- Ca3BO3As (P6_3/mmc, #194): r2SCAN ρ_calc 3.13 g/cm^3, energy above the lowest-energy combination of other phases -28 meV atom⁻¹, cohesive energy 5.60 eV atom⁻¹
- MoV11IrTi5Sr6O48 (P1, #1): r2SCAN ρ_calc 3.83 g/cm^3, energy above the lowest-energy combination of other phases 10 meV atom⁻¹, cohesive energy 6.08 eV atom⁻¹
- W2ZnK3O9 (Cmme, #67): r2SCAN+U ρ_calc 4.04 g/cm^3, energy above the lowest-energy combination of other phases 177 meV atom⁻¹
- AuBi4Te3 (R-3m, #166): r2SCAN+D4 ρ_calc 8.95 g/cm^3, energy above the lowest-energy combination of other phases 48 meV atom⁻¹, total DOS at the Fermi energy 0.22 per eV per atom